{"compound": "cubic Al (aluminum)", "space_group": "Fm3̄m", "system": "brittle cleavage along a (111) sheet of Re solutes occupying Al lattice sites, Γ_Re = 3.63 nm⁻² (1 per 4 primitive 2D cells), cell charge q = 0, cleaved between atomic planes spaced by 2.30 Å", "method": "RPBE on rescaled r2SCAN geometries", "remark": "not checked against measurements", "change in the work of rigid separation from the pure host value, per rhenium atom [eV]": 0.88, "peak cohesive stress in unrelaxed cleavage, approximated by the stress at r2SCAN's peak-stress opening [GPa]": 14.7, "relative change in maximum cleavage stress with respect to the pristine crystal, estimated at the separation where the r²SCAN traction peaks [%]": 35.6}